First-principles data

the reaction (CH3)2NNH2* → N(CH3)2* + NH2* on Ru(0001) precovered with 1.9 chd per nm², 1.59 nm² cell, chd: 1,3-cyclohexadiene | rev-vdW-DF2 (remark: this method missed its lab check on clean surfaces' barriers; any barrier to entering the layer is left out) | energy of the activated complex relative to the reactant in the gas phase: -1.01 eV
C_O with added H near the a-HfO$_{2}$/a-InGa$_{3}$Zn$_{2}$O$_{8}$ interface, 6.8 Å deep in a-InGa$_{3}$Zn$_{2}$O$_{8}$, measured from interface 2 | TASK (remark: one site in one model; one charge is only metastable; the glass itself may hold the carrier; includes a wider rearrangement of the stack; an unsure charge correction; the same calculation in HSE06 missed its lab check) | (+3/+2) charge transition level above the VBM of amorphous InGa$_{3}$Zn$_{2}$O$_{8}$: 2.99 eV
indium zinc oxide (amorphous, 1 In per 1 Zn), Zn atom (bonded to 4 O; 3.81 Å from the defect) at an O vacancy (charge +2; the missing O was bonded to 1 In and 3 Zn; nearest metals In at 1.9 Å, Zn at 2.2 Å, Zn at 2.6 Å, Zn at 3.0 Å and Zn at 3.3 Å) | HSE06 on r²SCAN geometries (remark: such values missed their lab check; a learned potential made the glass; includes a lasting rearrangement of the glass) | QCC C_Q for Zn-67: 37.5 MHz
aqueous conversion of [Ti(SO4)2(H2O)4] (pentagonal bipyramidal, singlet, ligand bound by 3 sulfuryl O) to [Ti(HSO4)(SO4)(OH)(H2O)3] (octahedral, singlet, ligand bound by 2 sulfuryl O, protonated at sulfuryl O), balanced by liquid water; ligand, in any protonation state: sulfate | PBE0-D3(BJ)/SMD//B3LYP-D4 with no outer waters (remark: not checked against measurements) | standard Gibbs energy difference (products − reactants) at 25 °C: -20.4 kJ mol⁻¹
NH$_{3}$-assisted reaction of H2O with SiH$_{2}$(SiH$_{3}$)-H (Si cluster model) that breaks the Si–H bond in aqueous solution, plus 3 explicit H2O, etchant conc. 1 M, proceeding associatively | ωB97M-V/C-PCM//B3LYP-D4 (remark: this method missed its lab check) | Δ‡G at 25 °C (greatest increase from the reactants or any preceding local minimum): 92.8 kJ mol⁻¹ | lg(k/s⁻¹) per bond from Eyring theory at 25 °C and c(etchant) = 1 mol/L: -3.5
reaction Rh(EtCp)(CO)2* → Rh(cyclo[C(CHCH3)CHCHCHCH])(CO)2* + H* on Rh(111) precovered with 1.3 (EtCp) per nm², cell cross-section 1.57 nm^2 | RPBE//rev-vdW-DF2 (remark: the clean surface's value is doubtful) | coverage-induced shift of the transition-state energy from its clean-surface value, both relative to the gas phase: 0.35 eV
amorphous Ga-Zn oxide (Ga:Zn = 1:2), O atom (bonded to 1 Ga and 2 Zn; 3.97 Å from the defect) at interstitial H (charge +1; as a hydroxyl; nearest metals Zn at 2.4 Å, Zn at 2.5 Å, Zn at 2.6 Å, Zn at 3.2 Å and Zn at 3.2 Å) | r²SCAN (remark: such values missed their lab check; a learned potential made the glass) | ¹⁷O NMR quadrupolar coupling parameter C_Q: 4.78 MHz | asymmetry η$_{Q}$ of the quadrupole coupling tensor: 0.78
theta-Al$_{2}$O$_{3}$ [C2/m, #12], gallium substitutional on aluminum next to the aluminum vacancy, charge -2, spin 1/2, on the Al site with 4 O at a mean 1.77 Å and the Al site with 4 O at a mean 1.77 Å, about C1 symmetry, nucleus: Al with 6 O at 1.84 to 2.05 Å, 1.89 Å from the atom with the most spin | PBEsol on HSE06 geometries | ²⁷Al quadrupolar coupling constant: 4.06 MHz | spin-up minus spin-down electron count in the atom's Voronoi cell: -0.004 electrons
short-circuited RhAl(110)/wurtzite ZnO(0001)/RhAl(110) capacitor, t$_{FE}$ = 8 cation layers, RhAl (CsCl type) strained to match the FE, single domain, abrupt metal/FE interfaces | r²SCAN+rVV10 (remark: this method missed its lab check; the electrode is strained by up to 6.0%; carriers spilled into the film in r2SCAN+rVV10, so barriers and fields reflect a pinned band edge, not the interface; includes any change in the interface's bonding) | switching-induced shift of the electron injection barrier (P away from minus toward the electrode): -1.23 eV | λ$_{eff}$: -0.060 angstrom
hexagonal GaN, beryllium substitutional on gallium next to a zinc substitutional on gallium, charge -1, spin 1/2, about C1 symmetry, nucleus: Zn with 4 N at 1.97 to 2.30 Å, part of the defect, 2.3 Å from the atom with the most spin | DD-PBE0 on HSE06 geometries (remark: the isotropic part lacks core polarization) | isotropic hyperfine coupling constant of ⁶⁷Zn: -42.8 MHz | ⁶⁷Zn anisotropic hyperfine constant b (A∥ = a + 2b): 6.89 MHz
B1 MgO, lithium substitutional on magnesium next to hydrogen in an interstitial position, charge -1, spin 1/2, about C3v symmetry, nucleus: H with 1 Li at 1.69 Å, 3 O at 1.90 Å and 3 Mg at 1.97 Å, part of the defect and with the most spin | r²SCAN on HSE06 geometries (remark: this charge is never the stable one) | ¹H isotropic hyperfine coupling constant: 1211 MHz | axial component b of the ¹H hyperfine tensor (with A∥ = a + 2b): 7.11 MHz | spin-up minus spin-down electron count in the atom's Voronoi cell: 0.516 electrons
substitutional tungsten (W_Hf) near the interface in an amorphous HfO$_{2}$-on-SiO$_{2}$ stack, both layers amorphous, 0.3 Å deep in the a-HfO$_{2}$ layer measured from interface 2, bonded to 7 O | HSE (remark: one site in one model; shallow levels aren't counted; includes a wider rearrangement of the stack) | q(E$_{F}$ = E$_{VBM}$), a-HfO$_{2}$: 2 e | stable charge state at the CBM of amorphous HfO$_{2}$: -4 e
amorphous multicomponent oxide with In, Ga and Zn cations in a mole ratio of 3:2:1, Ga atom (bonded to 5 O; 3.46 Å from the defect) at an O vacancy holding one H (charge +1; as H on metal; the missing O was bonded to 3 In and 1 Ga; nearest metals In at 2.1 Å, In at 2.3 Å, In at 2.3 Å, Ga at 2.4 Å and Ga at 3.7 Å) | r²SCAN (remark: such values missed their lab check; a learned potential made the glass) | C_Q (e²qQ/h) of ⁷¹Ga: -28.0 MHz | asymmetry η$_{Q}$ of the quadrupole coupling tensor: 0.36
first-order saddle point on the gas-phase protolysis pathway from Ta(CH$_{3}$)Cl$_{2}$F$_{2}$ + HF to TaCl$_{2}$F$_{3}$ + CH$_{4}$, singlet pathway | ωB97X-D3(BJ) | H···C separation in the nascent bond: 1.50 angstrom | H–C Mayer bond order (forming bond): 0.29
monoclinic ZrO$_{2}$ [P2$_{1}$/c, #14], magnesium substitutional on zirconium next to a tantalum substitutional on zirconium, most favourable atomic arrangement for each defect charge | HSE (remark: its two charges lie on unlike sites or axes; not checked against measurements) | (-1/-2) level relative to the valence band maximum: 5.01 eV | linear pressure coefficient of ε(-1/-2) − E$_{VBM}$: 11 meV/GPa | pressure coefficient of E$_{C}$ − ε(-1/-2): -15 meV/GPa
α-cristobalite SiO$_{2}$(101) surface with 4.9 single silanol groups per nm², Ga atom (bonded to 4 Cl) of intact adsorbed Ga2Cl6, surface coverage 0.61 nm⁻² | HSE06 ΔSCF on r²SCAN+rVV10 geometries (remark: its lab check passed, but had no case like this; partly dissociated, with a bond stretched by over 18%; its calibration, in a metal, may not carry over) | Ga 2p3/2 BE (vs. E$_{vac}$ of the adsorbate-free surface, one-point calibration to experiment): 1124.86 eV
C_O with added H near the a-Al$_{2}$O$_{3}$/a-InGa$_{3}$Zn$_{2}$O$_{8}$ interface, 5.9 Å deep in a-InGa$_{3}$Zn$_{2}$O$_{8}$, measured from interface 1 | HSE (remark: one site in one model; the passivant doesn't stay bonded at the defect) | total spin magnetic moment (q = +5): 0.00 μB
amorphous In-Ga-Zn oxide (In:Ga:Zn = 2:2:1), hydroxyl's O at interstitial H (charge +1) | r²SCAN with a full core hole (remark: such values missed their lab check; a learned potential made the glass; some sites include a lasting rearrangement of the glass) | site-averaged oxygen K-edge X-ray absorption centroid shift (33 sites, each referenced to the same atom without the defect): 0.93 eV | O K-edge absorption centroid shift relative to the same atom without the defect, minimum over 33 sites: 0.62 eV | defect-induced shift of the O K-edge XAS centroid for the same atom (highest of 33 sites): 1.34 eV | 1σ scatter of the O K-edge XAS center-of-gravity shift over 33 sites: 0.18 eV | mean O K-edge center-of-mass shift with respect to the defect-free structure at the same site, 3 sites bonded to 2 Ga: 1.06 eV
amorphous multicomponent oxide with In, Ga and Zn cations in a mole ratio of 2:3:1, Ga atom (bonded to 4 O at 1.80 to 1.91 Å), defect-free, melt-quenched sample 8 | LAK on r²SCAN geometries (remark: such values missed their lab check; a learned potential made the glass; the sign means little, as η is near 1) | C_Q (e²qQ/h) of ⁷¹Ga: -15.9 MHz
amorphous Ga-Zn oxide (Ga:Zn = 1:5), O atom (bonded to 4 Zn; 2.99 Å from the defect) at interstitial H (charge +1; as a hydroxyl; nearest metals Zn at 2.5 Å, Zn at 2.5 Å, Zn at 2.6 Å, Zn at 2.8 Å and Zn at 2.9 Å) | LAK on r²SCAN geometries (remark: such values missed their lab check; a learned potential made the glass; includes a lasting rearrangement of the glass) | ¹⁷O NMR quadrupolar coupling parameter C_Q: 2.00 MHz
amorphous In-Ga oxide (In:Ga = 2:1), In atom (with a share of the trapped electrons; neighbours O at 2.11, 2.13, 2.24 and 2.34 Å; nearest metal Ga at 2.64 Å; 2.55 Å from the defect) at interstitial H (charge -1; as a hydroxyl; nearest metals In at 2.5 Å, Ga at 2.6 Å, In at 2.6 Å, In at 2.7 Å and In at 3.3 Å) | LAK ΔSCF on r²SCAN geometries (remark: not checked against measurements; a learned potential made the glass; metals trap two of the electrons, and in HSE06 such forms are almost never as stable as charge +1; without the cell's charged background, about 0.2 eV higher per unit of positive charge) | indium 3d core-level binding energy minus its mean value in the film without defects: -0.46 eV
glassy InGaZnO$_{4}$, Zn atom (neighbours O at 1.92, 2.00 and 2.01 Å; nearest metal Ga at 2.89 Å; 1.97 Å from the defect) at an O vacancy holding one H (charge 0; as H on metal; the missing O was bonded to 1 Ga and 2 Zn; nearest metals Zn at 1.8 Å, Ga at 1.9 Å, Zn at 2.0 Å, Zn at 2.7 Å and Zn at 3.3 Å) | LAK on r²SCAN geometries (remark: a learned potential made the glass; it may ionize in a larger cell; this form is never the stable one in HSE06) | s-projected atomic spin population (PAW sphere): 0.013 electrons | on-site p spin magnetisation within the PAW radius: 0.025 electrons | atomic d spin population ρ$_{d}$ within the PAW radius: 0.014 electrons
one additional O atom incorporated in an amorphous W$_{2}$N matrix, mean of the model structures | r²SCAN (remark: not checked against measurements; a site's energy may be too low, if the glass itself settled; a cell of the glass isn't fully settled; the settled glass's own saddles weren't calculated, which makes the barrier unsure; a most stable site has a host atom moved to another place, and a lower one may have been missed; the glass itself settled at a site, which makes this unsure; one hop may have a higher saddle; a learned potential made the glass) | zero-point correction to the activation energy of diffusion: 0.00 eV
ordered Mg$_{0.5}$Zn$_{0.5}$Se [P$\bar{4}$m2, #115], tungsten substitutional on zinc, alloy with an ordered atomic arrangement | HSE | 300 K emission peak width (FWHM) for capture of a CBM electron by the +2 charge state: 0.37 eV
isolated Ni adatom on Cu(100) under 1.5% biaxial compressive strain | transition-state theory on RPBE with r²SCAN+rVV10's prefactor (remark: not checked against measurements; the prefactor is assumed, and may be tenfold off) | Γ$_{ex}$ per path for adatom exchange with a surface atom at 25 °C: 0.037 s⁻¹ | Γ$_{ex}$ per path for adatom exchange with a surface atom at 100 °C: 24 s⁻¹ | Γ$_{ex}$ per path for adatom exchange with a surface atom at 250 °C: 39000 s⁻¹ | Γ$_{ex}$ per path for adatom exchange with a surface atom at 400 °C: 2.3e+06 s⁻¹
dissociation of adsorbed Ir(CH$_{2}$CHCH$_{2}$)$_{3}$ into adsorbed Ir(CH$_{2}$CHCH$_{2}$)$_{2}$(CH$_{2}$CCH$_{2}$) and H on CH$_{2}$CHCH$_{2}$-precovered Ir(111) (1.9 CH$_{2}$CHCH$_{2}$ per nm²), cell cross-section 1.61 nm^2 | harmonic transition-state theory on optB88-vdW//rev-vdW-DF2 (remark: the same calculation in rev-vdW-DF2 missed its lab check on clean surfaces' barriers; may be too fast, as any rise to the separated fragments isn't counted) | log10 of the forward rate coefficient in s⁻¹ at 200 °C: 7.7 | log10 of the forward rate coefficient in s⁻¹ at 300 °C: 8.5 | log10 of the forward rate coefficient in s⁻¹ at 400 °C: 9.1
bixbyite Dy$_{2}$O$_{3}$, silver in an interstitial position | DD-RSH-CAM (remark: the guest may have taken a host atom's site) | Ag–O nearest-neighbour bond length for charge -1: 2.22 angstrom
GaN (wurtzite), Mg content 12.5% and Mo content 4.17% of cation sites, stress-free, one Ga$_{40}$Mg$_{6}$Mo$_{2}$N$_{48}$ SQS, homogeneous ferroelectric reversal along the path through the layered-hexagonal nonpolar reference | r²SCAN+rVV10 (remark: this method missed its lab check; real films switch at far lower fields) | ideal coercive field from the steepest point of the switching energy profile, forward: 30.3 MV/cm | backward intrinsic coercive field (maximum-slope estimate from the switching path): 30.8 MV/cm
Hf adatom on free-standing 1L 1H-WSe$_{2}$ with one top-face Se atom exchanged for O, adsorbed from above, 81-atom sheet supercell | HSE06+rVV10 on r²SCAN+rVV10 geometries | HOMO energy referenced to vacuum at the atom-bearing face: -4.16 eV | E$_{LUMO}$ vs. vacuum level on the side with the atom: -3.55 eV
A-La$_{2}$O$_{3}$, yttrium substitutional on lanthanum, charge +1, spin 1/2, about C1 symmetry, nucleus: Y with 7 O at 2.19 to 2.92 Å, part of the defect, 2.92 Å from the atom with the most spin | r²SCAN on HSE06 geometries | spin-up minus spin-down electron count in the atom's Voronoi cell: -0.006 electrons
vacancy-compensated La-doped ZnO in the layered hexagonal phase, kept flat, with 4.17% La and 2.08% vacancies per cation site, zero external stress, random alloy modelled by one Zn$_{45}$La$_{2}$O$_{48}$ SQS | r²SCAN+rVV10 | crystal volume per cation-sublattice site: 22.83 Å3 | lattice parameter ratio c/a: 1.303
β-Ga$_{2}$O$_{3}$, arsenic substitutional on gallium, charge +1, spin 1/2, on the Ga site with 4 O at a mean 1.84 Å, about Cs symmetry, nucleus: Ga with 6 O at 1.93 to 2.07 Å, 3.35 Å from the atom with the most spin, mean of 2 alike | HSE (remark: this charge is never the stable one) | nuclear quadrupole coupling constant (NQCC) of gallium-69: 11.2 MHz | asymmetry of the EFG tensor: 0.56 | spin-up minus spin-down electron count in the atom's Voronoi cell: 0.004 electrons | s-projected spin magnetization within the atom's PAW sphere: 0.002 electrons | spin-up minus spin-down p occupation in the atom's PAW sphere: 0.002 electrons | N$_{d}$↑ − N$_{d}$↓ in the atom's PAW sphere: 0.001 electrons